First-principles data

Formula, Symmetry, Theory, "Electrons per atom (filled shells, Te 5p)", "Band centre from the valence band top (filled shells, Te 5p) [eV]"
CdZnTe2, P-4m2, r2SCAN+rVV10, 5.1, -2.26